Crystal & Method & Remark & Surface migration energy by the hopping mechanism, easiest direction [eV] \\
\hline
individual copper adatom on a two-monolayer pseudomorphic iridium film on Ru(0001) & RPBE & not checked against measurements; the added element's arrangement is assumed & 0.133 \\